Relaxed structures from a DFT study of these cases:
- an As dangling bond (backed by one Al, one Ga and one In) with Se in place of the As near the interface of Al2O3 on As-terminated In0.5Ga0.5As(001)
- an As dangling bond (backed by one Al, one Ga and one In) near the interface of Al2O3 on As-terminated In0.5Ga0.5As(001)

They can include metastable forms and reference structures, such as a clean host or a free molecule. Learned potentials proposed many of the starting structures, and made any amorphous part.

A periodic cell (Al58As55Ga24H3In24O81Se), relaxed in r2SCAN:
246
Lattice="11.849 0 0 0 11.7451 0 -0.5169 -0.4714 31.2563" pbc="T T T"
As 0.938 0.733 0.222
As 7.942 2.066 0.237
As 4.134 4.698 0.198
As 8.118 7.731 0.257
As 10.646 4.82 0.4
H 5.241 5.721 0.395
As 0.667 6.488 0.493
As 3.474 9.346 0.631
As 9.602 9.691 0.642
In 11.804 2.745 1.569
In 5.793 8.71 1.562
Ga 2.652 11.458 1.606
Ga 8.522 -0.004 1.749
In 5.721 2.931 1.686
Ga 2.623 5.7 1.902
Ga 9.006 5.927 1.861
In 11.693 8.597 1.888
As 4.109 1.292 3.02
As 10.085 1.374 3.117
As 7.388 4.405 3.118
As 4.185 7.177 3.186
As 7.256 10.162 3.217
As 1.419 4.103 3.304
As 1.397 10.121 3.308
As 10.137 7.272 3.519
Ga 8.692 2.818 4.586
Ga 2.85 2.711 4.684
In 5.716 5.706 4.7
Ga 2.81 8.626 4.683
In 11.59 11.606 4.677
In 5.66 11.653 4.651
In 11.722 5.632 4.787
Ga 8.655 8.738 4.776
As 1.426 1.28 6.137
As 7.328 1.348 6.094
As 4.172 4.188 6.176
As 10.026 4.214 6.17
As 1.459 7.171 6.179
As 7.289 7.214 6.173
As 4.131 10.137 6.153
As 10.043 10.165 6.215
Ga 8.674 -0.104 7.617
In 11.68 2.762 7.61
Ga 2.798 5.685 7.615
Ga 8.675 5.737 7.613
In 11.67 8.641 7.631
Ga 2.765 11.57 7.635
In 5.768 2.756 7.661
In 5.721 8.688 7.66
As 4.148 1.283 9.114
As 10.067 1.315 9.083
As 1.413 4.25 9.084
As 7.332 4.278 9.111
As 4.135 7.16 9.084
As 10.045 7.185 9.099
As 1.414 10.11 9.114
As 7.338 10.165 9.104
Ga 2.784 2.784 10.545
Ga 8.726 2.804 10.531
In 5.756 -0.152 10.624
In 11.661 -0.151 10.565
In 5.705 5.721 10.595
In 11.626 5.685 10.561
Ga 2.772 8.601 10.557
Ga 8.694 8.687 10.574
As 1.396 1.36 12.01
As 7.371 1.393 12.032
As 1.368 7.15 12.018
As 7.31 7.202 12.034
As 4.184 10.028 12.012
As 4.128 4.221 12.073
As 10.075 4.188 12.064
As 10.079 10.147 12.056
Ga 2.803 -0.178 13.329
Ga 8.659 5.68 13.435
Ga 8.766 -0.031 13.491
Ga 2.677 5.652 13.496
In -0.184 8.638 13.518
In -0.164 2.768 13.612
In 5.803 2.827 13.575
In 5.754 8.619 13.621
As 4.146 1.243 14.816
As 1.427 10.232 14.835
As 9.97 7.127 14.883
As 7.428 10.259 14.904
As 4.014 7.084 14.956
As 1.389 4.226 15.148
As 7.326 4.378 15.101
As 10.138 1.312 15.161
Ga 2.852 8.838 16.28
Ga 8.791 8.767 16.335
In 5.638 -0.228 16.375
Ga 2.766 2.502 16.438
Ga 8.742 2.897 16.51
In 11.531 5.769 16.481
In 5.519 5.688 16.614
In -0.095 11.486 16.643
As 0.759 7.95 17.516
As 6.583 7.961 17.513
As 2.119 0.555 17.801
Se 7.447 1.28 17.8
As 4.535 3.486 17.79
As 10.645 9.439 17.95
As 4.67 9.593 17.876
As 9.976 4.507 18.244
H 1.085 7.652 18.966
Al 2.979 3.984 19.435
O 9.644 -0.252 19.729
O 1.382 4.694 19.753
O 6.866 5.905 19.821
Al -0.177 3.762 19.862
Al 6.913 7.859 19.908
O -0.003 1.978 19.955
Al 8.618 5.716 19.97
Al 1.571 1.074 20.086
Al 7.473 1.764 20.143
O 6.939 9.632 20.177
O 4.532 0.388 20.292
O 8.765 7.491 20.395
Al 10.404 1.061 20.483
O 9.133 2.347 20.501
Al 8.341 10.685 20.479
O 3.806 5.188 20.554
Al 5.632 10.851 20.61
Al 4.506 2.014 20.699
O 2.727 2.523 20.652
O 6.122 2.82 20.679
O 7.139 0.192 20.907
Al 5.464 5.763 20.876
Al 2.118 5.867 21.042
O 5.448 7.532 21.082
O 1.141 -0.097 21.289
O 2.625 7.544 21.404
O 11.139 3.88 21.586
O 8.736 4.966 21.596
O 0.377 6.41 21.602
Al 9.84 8.262 21.65
O -0.311 8.913 21.84
O 9.119 9.887 21.862
Al 9.333 3.329 22.008
Al 4.138 8.341 22.001
O 4.732 10.06 21.998
O 10.492 0.76 22.267
Al 6.184 3.338 22.441
O 6.237 5.143 22.399
Al 1.073 7.872 22.39
Al 0.65 10.42 22.368
O 4.422 2.68 22.461
O 1.981 4.777 22.493
O 7.799 2.563 22.64
Al 0.181 5.002 22.625
Al 2.713 3.204 22.706
Al 7.923 5.911 22.913
O 9.289 7.173 22.978
O 1.93 9.415 23.033
Al 9.732 10.871 23.197
Al 11.413 1.855 23.328
O 1.241 2.433 23.291
Al 4.794 10.993 23.565
O 5.891 0.758 23.729
O 10.102 3.011 23.67
O 4.103 7.733 23.706
O 11.405 10.748 23.809
O 8.471 0.034 24.002
Al 7.472 1.492 24.006
O 3.533 0.528 24.102
O 1.234 7.31 24.087
O 7.092 7.075 24.214
O 6.115 3.158 24.297
O 11.442 5.182 24.312
Al 4.637 1.953 24.417
O 8.311 4.866 24.377
O 6.135 10.02 24.357
O 9.06 9.447 24.515
O 3.228 3.304 24.594
Al 8.814 7.726 24.614
Al 2.584 8.578 24.557
Al 5.396 7.193 24.77
O 3.769 9.98 24.837
Al 9.956 4.305 24.894
Al 7.718 10.454 24.947
O -0.029 1.41 25.007
Al 6.678 4.63 25.096
Al 1.532 2.399 25.191
O 5.118 5.487 25.253
Al 0.824 6.083 25.314
Al -0.131 -0.279 25.391
Al 3.021 -0.288 25.658
O 7.898 1.669 25.801
Al 3.605 4.618 25.79
O 2.486 5.908 25.929
O 1.357 10.744 25.925
O 9.576 6.972 25.95
Al 5.321 9.855 25.977
O 4.943 1.973 26.247
O 0.988 3.697 26.223
O 2.459 1.31 26.27
O 5.331 8.096 26.303
O 2.246 8.444 26.317
O 9.861 3.46 26.441
O 10.319 0.039 26.475
Al 9.529 1.668 26.592
O 7.114 10.257 26.585
O 6.819 4.093 26.744
Al 6.556 2.329 26.759
O 0.306 6.707 26.899
O 4.416 11.116 26.868
Al 10.595 7.547 27.235
O 11.152 9.247 27.258
Al 1.145 9.558 27.335
O 3.517 3.858 27.436
Al 3.504 2.037 27.523
Al 2.155 6.984 27.467
Al 1.108 3.659 27.963
Al 5.214 7.62 28.037
Al 10.629 10.821 27.983
O 3.842 6.527 28.241
Al 7.694 10.017 28.249
Al 9.696 3.707 28.295
Al 6.76 4.846 28.339
O 9.382 1.931 28.364
O 6.901 2.024 28.425
O 6.596 6.582 28.414
O 8.409 8.463 28.367
O 0.47 11.13 28.367
O 1.855 2.132 28.606
Al 4.754 11.218 28.634
O 11.358 4.103 28.673
O 1.69 5.292 28.691
O 1.778 8.444 28.656
O 9.053 11.113 28.714
O 8.468 4.911 28.754
O 10.348 6.755 28.828
O 4.709 9.158 28.773
O 4.456 1.339 28.889
Al 3.624 4.889 28.964
O 6.549 11.172 29.001
Al 8.445 6.857 29.089
Al 8.003 0.805 29.201
O 5.426 4.099 29.208
O 2.979 11.037 29.177
Al 1.557 0.46 29.342
Al -0.078 5.731 29.34
Al 3.066 9.273 29.579
Al 5.669 2.355 29.697
H 9.511 9.425 30.47

A periodic cell (Al58As55Ga24H3In24O81Se), relaxed in HSE06:
246
Lattice="11.849 0 0 0 11.7451 0 -0.5169 -0.4714 31.2563" pbc="T T T"
As 0.936 0.737 0.222
As 7.95 2.074 0.236
As 4.152 4.712 0.196
As 8.12 7.741 0.269
As 10.651 4.821 0.394
H 5.254 5.741 0.393
As 0.658 6.489 0.486
As 3.465 9.338 0.635
As 9.598 9.689 0.65
In 11.808 2.751 1.566
In 5.792 8.721 1.557
Ga 2.659 11.466 1.601
Ga 8.524 0 1.749
In 5.719 2.937 1.679
Ga 2.625 5.713 1.889
Ga 9.009 5.927 1.859
In 11.696 8.6 1.879
As 4.116 1.3 3.016
As 10.092 1.38 3.111
As 7.386 4.405 3.111
As 4.191 7.186 3.176
As 7.252 10.169 3.211
As 1.417 4.116 3.294
As 1.396 10.126 3.297
As 10.146 7.276 3.511
Ga 8.695 2.823 4.583
In 5.662 11.659 4.649
Ga 2.849 2.72 4.678
In 5.718 5.713 4.69
Ga 2.81 8.633 4.676
In 11.593 11.61 4.669
In 11.725 5.641 4.781
Ga 8.657 8.743 4.77
As 1.421 1.287 6.131
As 7.325 1.355 6.091
As 4.135 10.145 6.148
As 4.177 4.199 6.168
As 10.033 4.223 6.166
As 1.456 7.179 6.176
As 7.286 7.219 6.166
As 10.049 10.173 6.208
Ga 8.676 -0.097 7.615
In 11.681 2.77 7.607
Ga 2.799 5.694 7.613
Ga 8.678 5.745 7.61
In 11.671 8.651 7.627
Ga 2.766 11.58 7.633
In 5.769 2.767 7.655
In 5.723 8.695 7.653
As 4.153 1.296 9.111
As 10.072 1.324 9.082
As 1.409 4.259 9.082
As 7.328 4.286 9.108
As 4.141 7.17 9.082
As 10.05 7.196 9.097
As 1.41 10.12 9.112
As 7.335 10.171 9.101
Ga 2.785 2.796 10.545
Ga 8.725 2.813 10.53
In 5.758 -0.142 10.617
In 11.662 -0.141 10.565
In 5.706 5.73 10.593
In 11.629 5.696 10.559
Ga 2.773 8.612 10.556
Ga 8.696 8.696 10.574
As 1.392 1.372 12.011
As 7.366 1.399 12.032
As 1.365 7.16 12.019
As 7.305 7.212 12.034
As 4.189 10.042 12.01
As 4.134 4.233 12.075
As 10.079 4.2 12.062
As 10.084 10.157 12.058
Ga 2.807 -0.163 13.33
Ga 8.655 5.688 13.435
Ga 8.766 -0.023 13.493
Ga 2.679 5.665 13.5
In -0.183 8.648 13.52
In -0.167 2.78 13.611
In 5.803 2.835 13.574
In 5.754 8.631 13.617
As 4.148 1.258 14.824
As 1.429 10.242 14.834
As 9.972 7.137 14.883
As 7.418 10.267 14.907
As 4.019 7.103 14.959
As 1.38 4.24 15.148
As 7.32 4.386 15.103
As 10.141 1.325 15.162
Ga 8.789 8.778 16.329
Ga 2.852 8.853 16.288
In 5.637 -0.213 16.379
Ga 2.761 2.523 16.441
Ga 8.745 2.91 16.517
In 11.528 5.785 16.483
In -0.085 -0.242 16.63
In 5.514 5.7 16.61
As 0.744 7.973 17.505
As 6.575 7.972 17.514
As 2.13 0.558 17.797
Se 7.444 1.294 17.799
As 4.543 3.497 17.789
As 10.646 9.464 17.929
As 4.684 9.603 17.876
As 9.987 4.511 18.25
H 1.068 7.672 18.954
Al 2.987 3.979 19.447
O 9.637 -0.243 19.735
O 1.392 4.688 19.765
O 6.872 5.913 19.83
Al -0.168 3.757 19.873
Al 6.913 7.86 19.911
O -0.002 1.974 19.96
Al 8.624 5.723 19.979
Al 1.569 1.063 20.087
Al 7.475 1.759 20.145
O 6.941 9.63 20.186
O 4.527 0.378 20.302
O 8.77 7.496 20.398
Al 10.402 1.062 20.491
O 9.133 2.35 20.506
Al 8.339 10.689 20.481
O 3.814 5.185 20.564
Al 5.63 10.845 20.612
Al 4.509 1.999 20.716
O 2.737 2.515 20.661
O 6.121 2.807 20.687
O 7.132 0.189 20.901
Al 5.47 5.764 20.881
Al 2.128 5.859 21.055
O 5.449 7.53 21.089
O 1.125 -0.109 21.285
O 2.629 7.539 21.411
O 11.147 3.874 21.594
O 8.744 4.966 21.601
O 0.391 6.398 21.613
Al 9.829 8.266 21.66
O -0.318 8.898 21.849
O 9.124 9.896 21.864
Al 9.336 3.327 22.012
Al 4.14 8.339 22.008
O 4.734 10.057 22.006
O 10.492 0.765 22.273
Al 6.188 3.331 22.445
O 6.244 5.135 22.4
Al 1.075 7.865 22.394
Al 0.637 10.411 22.367
O 4.428 2.672 22.471
O 1.993 4.771 22.502
O 7.802 2.56 22.645
Al 0.195 4.991 22.635
Al 2.721 3.199 22.708
Al 7.925 5.901 22.918
O 9.265 7.179 22.98
O 1.919 9.411 23.032
Al 9.726 10.872 23.206
Al 11.42 1.859 23.324
O 1.247 2.437 23.29
Al 4.794 10.991 23.573
O 5.894 0.757 23.741
O 10.108 3.011 23.67
O 4.102 7.737 23.712
O 11.397 10.747 23.813
O 8.466 0.035 24.013
Al 7.471 1.496 24.015
O 3.542 0.525 24.109
O 1.237 7.307 24.09
O 7.084 7.05 24.236
O 6.122 3.158 24.302
O -0.4 5.178 24.32
Al 4.641 1.952 24.424
O 8.32 4.863 24.381
O 6.126 10.018 24.365
O 9.039 9.446 24.509
O 3.232 3.3 24.595
Al 8.8 7.725 24.618
Al 2.578 8.58 24.555
Al 5.385 7.187 24.779
O 3.763 9.979 24.841
Al 9.962 4.297 24.894
Al 7.706 10.456 24.949
O -0.013 1.408 24.995
Al 6.676 4.643 25.09
Al 1.542 2.397 25.189
O 5.105 5.481 25.251
Al 0.823 6.093 25.321
Al -0.126 -0.273 25.39
Al 3.024 -0.288 25.662
O 7.899 1.675 25.806
Al 3.593 4.613 25.794
O 2.482 5.909 25.937
O 1.357 10.749 25.929
O 9.58 6.995 25.951
Al 5.316 9.851 25.983
O 4.944 1.982 26.25
O 1.004 3.69 26.224
O 2.466 1.309 26.27
O 5.324 8.093 26.309
O 2.232 8.445 26.311
O 9.864 3.459 26.443
O 10.335 0.059 26.481
Al 9.524 1.675 26.601
O 7.108 10.25 26.585
O 6.817 4.109 26.739
Al 6.556 2.347 26.753
O 0.305 6.712 26.909
O 4.416 11.115 26.869
Al 10.595 7.556 27.239
O 11.152 9.256 27.264
Al 1.143 9.561 27.336
O 3.514 3.859 27.44
Al 3.505 2.039 27.524
Al 2.157 6.992 27.467
Al 1.12 3.659 27.962
Al 5.211 7.621 28.044
Al 10.636 10.832 27.983
O 3.839 6.531 28.246
Al 7.695 10.023 28.247
Al 9.698 3.714 28.3
Al 6.761 4.853 28.338
O 9.379 1.941 28.368
O 6.903 2.032 28.416
O 6.593 6.586 28.424
O 8.404 8.471 28.381
O 0.476 11.128 28.373
O 1.861 2.131 28.606
O 1.788 8.454 28.65
Al 4.757 11.223 28.632
O 11.364 4.106 28.663
O 1.693 5.288 28.696
O 9.054 11.121 28.703
O 8.467 4.918 28.751
O 10.345 6.759 28.825
O 4.713 9.162 28.776
O 4.461 1.342 28.887
Al 3.621 4.892 28.963
O 6.553 11.179 28.997
Al 8.443 6.865 29.095
Al 7.999 0.81 29.194
O 5.43 4.101 29.205
O 2.99 11.042 29.185
Al 1.564 0.461 29.344
Al -0.077 5.733 29.327
Al 3.071 9.28 29.58
Al 5.674 2.359 29.687
H 9.491 9.435 30.476
